Relaxed structures from a DFT study of an adlayer of NO on Al/Cu-terminated η2-CuAl(001) (axes b < c < a)

They can include metastable forms and reference structures, such as a clean host or a free molecule. Learned potentials proposed many of the starting structures, and made any amorphous part.

A slab (Al60Cu55N10O10), relaxed in rev-vdW-DF2 with the first 80 atoms held:
135
Lattice="11.861 0 0 -5.7262 10.3872 0 0 0 27.5" pbc="T T F"
Al 3.222 1.439 6
Cu 5.719 1.651 6.026
Al -0.295 3.516 6
Cu 2.202 3.728 6.026
Al 8.048 5.594 6
Cu -1.315 5.806 6.026
Al 4.531 7.671 6
Cu 7.028 7.883 6.026
Al 1.013 9.749 6
Cu 3.511 9.961 6.026
Al 8.217 1.863 6.053
Al 4.699 3.94 6.053
Al 1.182 6.018 6.053
Al -2.335 8.095 6.053
Al 6.008 10.173 6.053
Cu 1.074 1.818 7.314
Cu 9.417 3.895 7.314
Cu 5.9 5.973 7.314
Cu 2.382 8.05 7.314
Cu -1.135 10.128 7.314
Cu 10.333 1.429 7.399
Cu 6.815 3.507 7.399
Cu 3.298 5.584 7.399
Cu -0.219 7.662 7.399
Cu -3.737 9.739 7.399
Al 5.745 1.694 8.638
Al 2.228 3.772 8.638
Al -1.29 5.849 8.638
Al 7.054 7.926 8.638
Al 3.536 10.004 8.638
Al 2.954 0.985 8.86
Al -0.563 3.063 8.86
Al 7.78 5.14 8.86
Al 4.263 7.217 8.86
Al 0.745 9.295 8.86
Al 0.163 0.276 9.083
Al 8.507 2.353 9.083
Al 4.989 4.431 9.083
Al 1.472 6.508 9.083
Al -2.046 8.586 9.083
Cu 7.436 0.541 10.321
Cu 3.919 2.618 10.321
Cu 0.401 4.696 10.321
Cu -3.116 6.773 10.321
Cu 5.227 8.851 10.321
Cu 4.834 0.152 10.406
Cu 1.317 2.229 10.406
Cu -2.201 4.307 10.406
Cu 6.143 6.384 10.406
Cu 2.625 8.462 10.406
Al 9.552 0.107 11.668
Cu 0.189 0.319 11.694
Al 2.686 0.531 11.72
Al 6.035 2.185 11.668
Cu 8.532 2.397 11.694
Al -0.832 2.608 11.72
Al 2.517 4.262 11.668
Cu 5.015 4.474 11.694
Al 7.512 4.686 11.72
Al -1 6.34 11.668
Cu 1.497 6.551 11.694
Al 3.995 6.763 11.72
Al -4.518 8.417 11.668
Cu -2.02 8.629 11.694
Al 0.477 8.841 11.72
Cu 7.404 0.486 12.982
Cu 3.886 2.564 12.982
Cu 0.369 4.641 12.982
Cu -3.148 6.718 12.982
Cu 5.195 8.796 12.982
Cu 4.802 0.097 13.067
Cu 1.284 2.175 13.067
Cu -2.233 4.252 13.067
Cu 6.111 6.33 13.067
Cu 2.593 8.407 13.067
Al 0.214 0.362 14.305
Al 8.557 2.44 14.305
Al 5.04 4.517 14.305
Al 1.523 6.595 14.305
Al -1.995 8.672 14.305
Al 2.869 1.003 14.568
Al -1.305 5.86 14.578
Al 6.976 7.959 14.594
Al 0.74 9.284 14.621
Al 3.593 9.988 14.601
Al 5.587 1.606 14.736
Al 2.269 3.724 14.657
Al 7.872 5.08 14.733
Al -0.493 3.143 14.847
Al 4.256 7.336 14.832
Cu 7.707 0.887 15.844
Cu 3.275 5.42 15.933
Cu -3.008 7.06 15.917
Cu -3.805 9.528 15.928
Cu 10.311 1.324 15.992
Cu 6.748 3.317 16.035
Cu -0.353 7.579 15.962
Cu 0.656 5.076 16.099
Cu 6.115 6.055 16.149
Cu 4.17 3.001 16.229
Cu 5.443 9.227 16.296
Cu 3.919 0.606 16.604
Cu 1.247 9.244 17.038
N -0.392 9.977 17.423
N 2.21 0.181 17.537
N 0.104 6.401 17.524
N 5.669 2.773 17.569
Cu -0.542 3.537 17.598
Cu 4.341 7.208 17.644
N 10.931 0.392 17.692
N 2.917 5.678 17.793
Al 9.165 0.094 18.03
N -2.261 4.328 18.023
Al -1.626 6.148 17.968
N 2.881 8.646 17.956
Al 0.718 1.11 18.131
N 1.215 2.966 18.118
N 5.891 6.086 18.106
Al 1.692 6.932 18.181
Al -3.672 7.89 18.186
Al 6.013 1.133 18.514
Al 2.748 3.991 18.51
O 8.003 1.325 18.695
O -3.289 9.607 18.723
O 6.9 6.816 18.772
Al 5.62 4.213 18.89
Al -1.418 9.4 18.949
Al 8.399 3.117 18.978
O -2.023 7.585 19.001
O 2.099 8.292 19.247
O -1.774 3.624 19.341
O 0.991 2.241 19.464
O 4.058 3.85 19.578
O 7.073 3.825 19.744
O 5.112 0.308 19.804

A slab (Al60Cu55N10O10), relaxed in rev-vdW-DF2 with the first 80 atoms held:
135
Lattice="11.861 0 0 -5.7262 10.3872 0 0 0 27.5" pbc="T T F"
Al 3.222 1.439 6
Cu 5.719 1.651 6.026
Al -0.295 3.516 6
Cu 2.202 3.728 6.026
Al 8.048 5.594 6
Cu -1.315 5.806 6.026
Al 4.531 7.671 6
Cu 7.028 7.883 6.026
Al 1.013 9.749 6
Cu 3.511 9.961 6.026
Al 8.217 1.863 6.053
Al 4.699 3.94 6.053
Al 1.182 6.018 6.053
Al -2.335 8.095 6.053
Al 6.008 10.173 6.053
Cu 1.074 1.818 7.314
Cu 9.417 3.895 7.314
Cu 5.9 5.973 7.314
Cu 2.382 8.05 7.314
Cu -1.135 10.128 7.314
Cu 10.333 1.429 7.399
Cu 6.815 3.507 7.399
Cu 3.298 5.584 7.399
Cu -0.219 7.662 7.399
Cu -3.737 9.739 7.399
Al 5.745 1.694 8.638
Al 2.228 3.772 8.638
Al -1.29 5.849 8.638
Al 7.054 7.926 8.638
Al 3.536 10.004 8.638
Al 2.954 0.985 8.86
Al -0.563 3.063 8.86
Al 7.78 5.14 8.86
Al 4.263 7.217 8.86
Al 0.745 9.295 8.86
Al 0.163 0.276 9.083
Al 8.507 2.353 9.083
Al 4.989 4.431 9.083
Al 1.472 6.508 9.083
Al -2.046 8.586 9.083
Cu 7.436 0.541 10.321
Cu 3.919 2.618 10.321
Cu 0.401 4.696 10.321
Cu -3.116 6.773 10.321
Cu 5.227 8.851 10.321
Cu 4.834 0.152 10.406
Cu 1.317 2.229 10.406
Cu -2.201 4.307 10.406
Cu 6.143 6.384 10.406
Cu 2.625 8.462 10.406
Al 9.552 0.107 11.668
Cu 0.189 0.319 11.694
Al 2.686 0.531 11.72
Al 6.035 2.185 11.668
Cu 8.532 2.397 11.694
Al -0.832 2.608 11.72
Al 2.517 4.262 11.668
Cu 5.015 4.474 11.694
Al 7.512 4.686 11.72
Al -1 6.34 11.668
Cu 1.497 6.551 11.694
Al 3.995 6.763 11.72
Al -4.518 8.417 11.668
Cu -2.02 8.629 11.694
Al 0.477 8.841 11.72
Cu 7.404 0.486 12.982
Cu 3.886 2.564 12.982
Cu 0.369 4.641 12.982
Cu -3.148 6.718 12.982
Cu 5.195 8.796 12.982
Cu 4.802 0.097 13.067
Cu 1.284 2.175 13.067
Cu -2.233 4.252 13.067
Cu 6.111 6.33 13.067
Cu 2.593 8.407 13.067
Al 0.214 0.362 14.305
Al 8.557 2.44 14.305
Al 5.04 4.517 14.305
Al 1.523 6.595 14.305
Al -1.995 8.672 14.305
Al 5.729 1.715 14.423
Al 2.239 3.844 14.574
Al -1.086 5.809 14.604
Al 2.879 1.059 14.653
Al 0.767 9.278 14.666
Al 3.554 10.083 14.683
Al -0.42 3.109 14.811
Al 7.782 5.252 14.778
Al 6.966 7.788 14.783
Al 4.013 7.436 15.003
Cu 6.808 3.337 15.73
Cu 7.387 0.876 15.92
Cu 4.036 2.769 15.915
Cu -2.647 7.018 15.894
Cu -3.707 9.628 15.948
Cu 10.186 1.532 16.117
Cu -0.229 7.607 16.073
Cu -1.031 10.358 16.053
Cu 3.442 5.334 16.166
N 3.655 8.944 16.244
Cu 5.601 9.397 16.152
Cu -2.241 4.147 16.258
N 7.301 6.51 16.252
Cu 0.693 4.876 16.364
N 5.2 4.098 16.767
Cu 2.932 1.072 17.359
Al 6.401 5.278 17.504
Cu 4.46 7.532 17.527
N -4.9 9.441 17.583
N 2.139 5.313 17.72
N 7.475 1.102 17.886
Al 7.303 7.689 17.868
Al 2.975 9.933 17.851
N 10.195 0.842 18.066
Al 8.404 2.764 18.079
Al -1.561 6.185 18.06
Al -1.838 9.114 18.069
Al 1.723 7.02 18.196
N -0.089 7.367 18.181
Al 0.196 0.607 18.312
N 1.442 2.042 18.28
Cu -0.924 3.875 18.314
O 6.102 1.254 18.354
Al 5.415 2.943 18.383
O -2.82 7.541 18.43
O 5.982 6.68 18.517
O 7.05 3.876 18.582
Al 2.347 3.716 18.666
O 2.705 8.371 18.665
O 9.874 2.087 18.924
O -0.35 8.633 18.894
O 3.931 3.243 19.204
O 1.297 1.265 19.558
N 0.555 3.882 19.644
O 0.335 3.269 20.658

A slab (Al60Cu55N10O10), relaxed in rev-vdW-DF2 with the first 80 atoms held:
135
Lattice="11.861 0 0 -5.7262 10.3872 0 0 0 27.5" pbc="T T F"
Al 3.222 1.439 6
Cu 5.719 1.651 6.026
Al -0.295 3.516 6
Cu 2.202 3.728 6.026
Al 8.048 5.594 6
Cu -1.315 5.806 6.026
Al 4.531 7.671 6
Cu 7.028 7.883 6.026
Al 1.013 9.749 6
Cu 3.511 9.961 6.026
Al 8.217 1.863 6.053
Al 4.699 3.94 6.053
Al 1.182 6.018 6.053
Al -2.335 8.095 6.053
Al 6.008 10.173 6.053
Cu 1.074 1.818 7.314
Cu 9.417 3.895 7.314
Cu 5.9 5.973 7.314
Cu 2.382 8.05 7.314
Cu -1.135 10.128 7.314
Cu 10.333 1.429 7.399
Cu 6.815 3.507 7.399
Cu 3.298 5.584 7.399
Cu -0.219 7.662 7.399
Cu -3.737 9.739 7.399
Al 5.745 1.694 8.638
Al 2.228 3.772 8.638
Al -1.29 5.849 8.638
Al 7.054 7.926 8.638
Al 3.536 10.004 8.638
Al 2.954 0.985 8.86
Al -0.563 3.063 8.86
Al 7.78 5.14 8.86
Al 4.263 7.217 8.86
Al 0.745 9.295 8.86
Al 0.163 0.276 9.083
Al 8.507 2.353 9.083
Al 4.989 4.431 9.083
Al 1.472 6.508 9.083
Al -2.046 8.586 9.083
Cu 7.436 0.541 10.321
Cu 3.919 2.618 10.321
Cu 0.401 4.696 10.321
Cu -3.116 6.773 10.321
Cu 5.227 8.851 10.321
Cu 4.834 0.152 10.406
Cu 1.317 2.229 10.406
Cu -2.201 4.307 10.406
Cu 6.143 6.384 10.406
Cu 2.625 8.462 10.406
Al 9.552 0.107 11.668
Cu 0.189 0.319 11.694
Al 2.686 0.531 11.72
Al 6.035 2.185 11.668
Cu 8.532 2.397 11.694
Al -0.832 2.608 11.72
Al 2.517 4.262 11.668
Cu 5.015 4.474 11.694
Al 7.512 4.686 11.72
Al -1 6.34 11.668
Cu 1.497 6.551 11.694
Al 3.995 6.763 11.72
Al -4.518 8.417 11.668
Cu -2.02 8.629 11.694
Al 0.477 8.841 11.72
Cu 7.404 0.486 12.982
Cu 3.886 2.564 12.982
Cu 0.369 4.641 12.982
Cu -3.148 6.718 12.982
Cu 5.195 8.796 12.982
Cu 4.802 0.097 13.067
Cu 1.284 2.175 13.067
Cu -2.233 4.252 13.067
Cu 6.111 6.33 13.067
Cu 2.593 8.407 13.067
Al 0.214 0.362 14.305
Al 8.557 2.44 14.305
Al 5.04 4.517 14.305
Al 1.523 6.595 14.305
Al -1.995 8.672 14.305
Al 5.763 1.885 14.408
Al -0.63 2.947 14.509
Al 3.538 10.16 14.625
Al 7.792 5.113 14.688
Al 4.196 7.332 14.739
Al 7.032 7.945 14.66
Al 3.005 0.984 14.786
Al 0.732 9.437 14.821
Al -1.006 5.507 15.019
Al 1.929 3.649 15.168
Cu -2.818 6.937 15.802
Cu 6.801 3.321 16.029
Cu 3.512 5.401 16.047
Cu -0.453 7.636 15.988
Cu 10.563 1.311 16.095
N 2.387 2.086 16.123
Cu -3.442 9.358 16.083
Cu 5.964 9.45 16.336
Cu 4.303 2.944 16.412
Cu 5.723 0.947 16.533
Cu 8.186 1.223 16.487
Cu 1.104 5.821 16.516
N 3.82 7.484 16.564
Cu 2.525 9.146 16.688
N 0.437 9.349 16.698
Cu -0.38 3.743 16.814
Cu 5.673 7.102 16.939
Cu 8.351 5.071 17.247
N -0.24 0.538 17.585
Al 1.414 1.541 17.696
N 7.638 2.647 17.722
N 4.083 4.361 17.739
N -2.681 9.763 17.833
N -1.832 4.378 18.015
N 6.92 6.13 17.97
Al -2.815 7.873 18.22
Al -0.755 9.65 18.177
O 1.194 3.174 18.39
Al 2.349 4.479 18.369
N 1.705 6.245 18.508
Al 3.32 7.359 18.489
O 2.487 0.429 18.625
Al 9.239 2.816 18.592
Al -0.098 6.518 18.619
Al 10.166 0.132 18.68
O 3.388 9.137 18.697
O 5.505 0.805 18.778
Al 6.141 2.409 18.8
Al 5.377 5.184 18.917
O 7.672 6.981 18.909
O -1.056 7.998 18.925
O -1.261 5.262 18.999
O 4.456 6.535 19.487
O 9.707 1.52 19.585
O 5.936 3.778 19.785

A slab (Al60Cu55N11O11), relaxed in rev-vdW-DF2 with the first 80 atoms held:
137
Lattice="11.861 0 0 -5.7262 10.3872 0 0 0 27.5" pbc="T T F"
Al 3.222 1.439 6
Cu 5.719 1.651 6.026
Al -0.295 3.516 6
Cu 2.202 3.728 6.026
Al 8.048 5.594 6
Cu -1.315 5.806 6.026
Al 4.531 7.671 6
Cu 7.028 7.883 6.026
Al 1.013 9.749 6
Cu 3.511 9.961 6.026
Al 8.217 1.863 6.053
Al 4.699 3.94 6.053
Al 1.182 6.018 6.053
Al -2.335 8.095 6.053
Al 6.008 10.173 6.053
Cu 1.074 1.818 7.314
Cu 9.417 3.895 7.314
Cu 5.9 5.973 7.314
Cu 2.382 8.05 7.314
Cu -1.135 10.128 7.314
Cu 10.333 1.429 7.399
Cu 6.815 3.507 7.399
Cu 3.298 5.584 7.399
Cu -0.219 7.662 7.399
Cu -3.737 9.739 7.399
Al 5.745 1.694 8.638
Al 2.228 3.772 8.638
Al -1.29 5.849 8.638
Al 7.054 7.926 8.638
Al 3.536 10.004 8.638
Al 2.954 0.985 8.86
Al -0.563 3.063 8.86
Al 7.78 5.14 8.86
Al 4.263 7.217 8.86
Al 0.745 9.295 8.86
Al 0.163 0.276 9.083
Al 8.507 2.353 9.083
Al 4.989 4.431 9.083
Al 1.472 6.508 9.083
Al -2.046 8.586 9.083
Cu 7.436 0.541 10.321
Cu 3.919 2.618 10.321
Cu 0.401 4.696 10.321
Cu -3.116 6.773 10.321
Cu 5.227 8.851 10.321
Cu 4.834 0.152 10.406
Cu 1.317 2.229 10.406
Cu -2.201 4.307 10.406
Cu 6.143 6.384 10.406
Cu 2.625 8.462 10.406
Al 9.552 0.107 11.668
Cu 0.189 0.319 11.694
Al 2.686 0.531 11.72
Al 6.035 2.185 11.668
Cu 8.532 2.397 11.694
Al -0.832 2.608 11.72
Al 2.517 4.262 11.668
Cu 5.015 4.474 11.694
Al 7.512 4.686 11.72
Al -1 6.34 11.668
Cu 1.497 6.551 11.694
Al 3.995 6.763 11.72
Al -4.518 8.417 11.668
Cu -2.02 8.629 11.694
Al 0.477 8.841 11.72
Cu 7.404 0.486 12.982
Cu 3.886 2.564 12.982
Cu 0.369 4.641 12.982
Cu -3.148 6.718 12.982
Cu 5.195 8.796 12.982
Cu 4.802 0.097 13.067
Cu 1.284 2.175 13.067
Cu -2.233 4.252 13.067
Cu 6.111 6.33 13.067
Cu 2.593 8.407 13.067
Al 0.214 0.362 14.305
Al 8.557 2.44 14.305
Al 5.04 4.517 14.305
Al 1.523 6.595 14.305
Al -1.995 8.672 14.305
Al 2.198 3.828 14.495
Al -1.293 5.862 14.541
Al 7.745 5.066 14.629
Al 7.033 7.919 14.575
Al 0.778 9.257 14.584
Al 3.576 9.976 14.612
Al 2.845 0.997 14.66
Al -0.566 3.091 14.69
Al 4.308 7.266 14.77
Al 5.333 1.022 15.798
Cu -2.944 7.03 15.836
Cu 10.403 1.244 15.945
Cu 4.021 3.008 15.859
Cu 3.215 5.486 15.906
Cu 7.752 0.989 15.971
Cu 6.596 3.275 15.975
Cu 0.545 5.113 15.981
Cu -0.344 7.573 15.983
Cu -3.697 9.453 16.022
Cu 5.496 9.162 16.115
Cu 7.529 5.432 17.001
Cu 0.921 9.317 17.048
Cu -0.53 3.405 17.231
Cu 4.252 7.303 17.282
N 4.702 0.416 17.416
Cu 2.923 1.363 17.386
Al 2.062 3.764 17.382
Al 1.419 6.918 17.727
Al -1.348 5.716 17.816
N 7.717 0.259 17.856
Al 5.086 4.463 17.921
N -1.053 7.55 17.944
Al 3.697 10.03 17.875
N 10.472 1.14 17.975
N 3.27 5.013 17.988
N 5.991 6.143 18.037
N -3.381 8.984 18.014
N 1.159 2.337 18.087
Al 8.186 2.894 18.13
N 8.93 4.818 18.185
N 5.806 9.206 18.205
O 9.956 2.434 18.32
Al 7.023 7.81 18.3
Al -1.579 9.284 18.517
Al 0.319 0.611 18.56
O 2.846 6.277 18.63
O -3.7 10.33 18.637
O 7.311 1.348 18.829
O -0.037 6.694 18.813
O 4.474 8.754 18.808
Al 5.489 1.059 19.027
N 5.152 2.999 19.271
O 8.374 4.254 19.341
O 6.475 6.528 19.395
O 0.919 2.076 19.467
O -0.807 10.052 19.887
O 4.979 3.446 20.428

A slab (Al60Cu55N11O11), relaxed in rev-vdW-DF2 with the first 80 atoms held:
137
Lattice="11.861 0 0 -5.7262 10.3872 0 0 0 27.5" pbc="T T F"
Al 3.222 1.439 6
Cu 5.719 1.651 6.026
Al -0.295 3.516 6
Cu 2.202 3.728 6.026
Al 8.048 5.594 6
Cu -1.315 5.806 6.026
Al 4.531 7.671 6
Cu 7.028 7.883 6.026
Al 1.013 9.749 6
Cu 3.511 9.961 6.026
Al 8.217 1.863 6.053
Al 4.699 3.94 6.053
Al 1.182 6.018 6.053
Al -2.335 8.095 6.053
Al 6.008 10.173 6.053
Cu 1.074 1.818 7.314
Cu 9.417 3.895 7.314
Cu 5.9 5.973 7.314
Cu 2.382 8.05 7.314
Cu -1.135 10.128 7.314
Cu 10.333 1.429 7.399
Cu 6.815 3.507 7.399
Cu 3.298 5.584 7.399
Cu -0.219 7.662 7.399
Cu -3.737 9.739 7.399
Al 5.745 1.694 8.638
Al 2.228 3.772 8.638
Al -1.29 5.849 8.638
Al 7.054 7.926 8.638
Al 3.536 10.004 8.638
Al 2.954 0.985 8.86
Al -0.563 3.063 8.86
Al 7.78 5.14 8.86
Al 4.263 7.217 8.86
Al 0.745 9.295 8.86
Al 0.163 0.276 9.083
Al 8.507 2.353 9.083
Al 4.989 4.431 9.083
Al 1.472 6.508 9.083
Al -2.046 8.586 9.083
Cu 7.436 0.541 10.321
Cu 3.919 2.618 10.321
Cu 0.401 4.696 10.321
Cu -3.116 6.773 10.321
Cu 5.227 8.851 10.321
Cu 4.834 0.152 10.406
Cu 1.317 2.229 10.406
Cu -2.201 4.307 10.406
Cu 6.143 6.384 10.406
Cu 2.625 8.462 10.406
Al 9.552 0.107 11.668
Cu 0.189 0.319 11.694
Al 2.686 0.531 11.72
Al 6.035 2.185 11.668
Cu 8.532 2.397 11.694
Al -0.832 2.608 11.72
Al 2.517 4.262 11.668
Cu 5.015 4.474 11.694
Al 7.512 4.686 11.72
Al -1 6.34 11.668
Cu 1.497 6.551 11.694
Al 3.995 6.763 11.72
Al -4.518 8.417 11.668
Cu -2.02 8.629 11.694
Al 0.477 8.841 11.72
Cu 7.404 0.486 12.982
Cu 3.886 2.564 12.982
Cu 0.369 4.641 12.982
Cu -3.148 6.718 12.982
Cu 5.195 8.796 12.982
Cu 4.802 0.097 13.067
Cu 1.284 2.175 13.067
Cu -2.233 4.252 13.067
Cu 6.111 6.33 13.067
Cu 2.593 8.407 13.067
Al 0.214 0.362 14.305
Al 8.557 2.44 14.305
Al 5.04 4.517 14.305
Al 1.523 6.595 14.305
Al -1.995 8.672 14.305
Al 5.739 1.78 14.499
Al 4.133 7.048 14.507
Al 0.717 9.208 14.485
Al 2.248 3.793 14.611
Al -1.238 5.797 14.579
Al -0.471 3.166 14.716
Al 7.753 5.062 14.658
Al 2.848 1.035 14.752
Al 3.682 9.854 14.88
Al 6.532 7.788 15.474
Cu -2.977 7.038 15.581
Cu 7.579 0.84 15.766
Cu 10.269 1.533 15.895
Cu -0.247 7.519 15.946
Cu 4.073 2.897 16.023
Cu -3.596 9.426 16.006
Cu 6.587 3.49 16.127
Cu 0.571 5.084 16.089
Cu -1.179 10.118 16.143
Cu 3.204 5.384 16.151
N 5.672 1.4 16.346
Cu 5.966 10.035 16.619
N 2.807 9.712 16.716
Cu 4.237 8.242 16.759
Cu 1.707 3.013 16.949
Cu 7.344 5.885 17.007
N 5.847 7.219 17.172
Al 1.586 8.404 17.35
N -0.744 8.664 17.51
O 1.641 1.236 17.835
N 10.315 1.892 17.812
Al -2.291 7.669 17.951
O 9.789 3.214 18.124
Al 9.053 0.506 18.197
Al 5.841 1.606 18.233
N 6.2 3.483 18.224
N 3.251 6.072 18.2
O 2.845 7.487 18.208
Al 1.685 5.152 18.33
Al 2.961 0.189 18.384
Cu -0.706 4.736 18.35
O 0.339 9.046 18.425
Al 8.052 3.45 18.486
N 8.371 5.337 18.467
N -3.5 8.886 18.537
O 7.666 1.548 18.647
O 5.176 4.369 18.562
O -2.209 5.946 18.633
Al 5.1 6.133 18.647
Al 0.068 1.407 18.671
N 5.67 10.006 18.731
N 0.818 3.668 18.827
Al 6.585 8.365 18.819
O 4.374 0.999 18.915
O 4.294 9.898 19.283
O 0.476 2.74 19.811
O 5.886 7.131 19.815

A slab (Al60Cu55N11O11), relaxed in rev-vdW-DF2 with the first 80 atoms held:
137
Lattice="11.861 0 0 -5.7262 10.3872 0 0 0 27.5" pbc="T T F"
Al 3.222 1.439 6
Cu 5.719 1.651 6.026
Al -0.295 3.516 6
Cu 2.202 3.728 6.026
Al 8.048 5.594 6
Cu -1.315 5.806 6.026
Al 4.531 7.671 6
Cu 7.028 7.883 6.026
Al 1.013 9.749 6
Cu 3.511 9.961 6.026
Al 8.217 1.863 6.053
Al 4.699 3.94 6.053
Al 1.182 6.018 6.053
Al -2.335 8.095 6.053
Al 6.008 10.173 6.053
Cu 1.074 1.818 7.314
Cu 9.417 3.895 7.314
Cu 5.9 5.973 7.314
Cu 2.382 8.05 7.314
Cu -1.135 10.128 7.314
Cu 10.333 1.429 7.399
Cu 6.815 3.507 7.399
Cu 3.298 5.584 7.399
Cu -0.219 7.662 7.399
Cu -3.737 9.739 7.399
Al 5.745 1.694 8.638
Al 2.228 3.772 8.638
Al -1.29 5.849 8.638
Al 7.054 7.926 8.638
Al 3.536 10.004 8.638
Al 2.954 0.985 8.86
Al -0.563 3.063 8.86
Al 7.78 5.14 8.86
Al 4.263 7.217 8.86
Al 0.745 9.295 8.86
Al 0.163 0.276 9.083
Al 8.507 2.353 9.083
Al 4.989 4.431 9.083
Al 1.472 6.508 9.083
Al -2.046 8.586 9.083
Cu 7.436 0.541 10.321
Cu 3.919 2.618 10.321
Cu 0.401 4.696 10.321
Cu -3.116 6.773 10.321
Cu 5.227 8.851 10.321
Cu 4.834 0.152 10.406
Cu 1.317 2.229 10.406
Cu -2.201 4.307 10.406
Cu 6.143 6.384 10.406
Cu 2.625 8.462 10.406
Al 9.552 0.107 11.668
Cu 0.189 0.319 11.694
Al 2.686 0.531 11.72
Al 6.035 2.185 11.668
Cu 8.532 2.397 11.694
Al -0.832 2.608 11.72
Al 2.517 4.262 11.668
Cu 5.015 4.474 11.694
Al 7.512 4.686 11.72
Al -1 6.34 11.668
Cu 1.497 6.551 11.694
Al 3.995 6.763 11.72
Al -4.518 8.417 11.668
Cu -2.02 8.629 11.694
Al 0.477 8.841 11.72
Cu 7.404 0.486 12.982
Cu 3.886 2.564 12.982
Cu 0.369 4.641 12.982
Cu -3.148 6.718 12.982
Cu 5.195 8.796 12.982
Cu 4.802 0.097 13.067
Cu 1.284 2.175 13.067
Cu -2.233 4.252 13.067
Cu 6.111 6.33 13.067
Cu 2.593 8.407 13.067
Al 0.214 0.362 14.305
Al 8.557 2.44 14.305
Al 5.04 4.517 14.305
Al 1.523 6.595 14.305
Al -1.995 8.672 14.305
Al 6.999 7.958 14.535
Al 2.869 0.985 14.594
Al 2.126 3.806 14.567
Al 7.726 5.076 14.636
Al -1.277 5.807 14.592
Al 0.768 9.234 14.618
Al 3.567 9.972 14.592
Al -0.56 3.118 14.765
Al 4.29 7.261 14.776
Cu -3.005 7.055 15.737
Al 5.366 1.077 15.806
Cu 4.046 3.033 15.799
Cu 10.396 1.228 15.898
Cu 6.63 3.29 15.943
Cu 3.194 5.484 15.914
Cu 7.774 0.963 15.977
Cu -3.7 9.498 15.96
Cu 0.515 5.005 16.118
Cu -0.312 7.453 16.055
Cu 5.479 9.154 16.097
Cu 0.651 9.437 17.038
Cu 3.024 1.285 17.065
Cu 7.584 5.474 17.072
Cu 4.217 7.321 17.314
N 4.842 0.491 17.473
Al 2.124 3.555 17.5
N 7.731 0.168 17.845
Al -2.068 6.479 17.83
N 10.509 1.174 17.882
Al 5.156 4.489 17.857
N 3.318 4.92 17.905
N 5.924 6.236 17.939
N -3.332 9.139 17.946
Al 3.746 10.042 17.88
Al 8.226 2.729 17.998
Al 1.216 6.334 18.043
Al 7.1 7.883 18.102
Cu -0.434 3.898 18.236
N -0.776 7.804 18.172
N 5.856 9.268 18.153
O 9.964 2.425 18.282
N 8.496 4.512 18.439
O 2.058 0.166 18.463
N 0.945 2.585 18.487
Al 0.32 0.703 18.554
O 2.893 6.159 18.63
Al -1.582 9.491 18.618
O -1.996 4.968 18.767
O 4.552 8.771 18.794
O 7.365 1.312 18.85
Al 5.539 1.189 19.099
O 0.235 7.296 19.122
O 6.465 6.655 19.238
N 5.314 3.129 19.276
O 0.737 2.03 19.761
O -0.939 10.318 20.012
O 5.165 3.638 20.416
